Compound	Symmetry	Method	Average volume per atom [Å³ per atom]
tetragonal TaNi2Ge3	P4/mmm	r²SCAN	14.3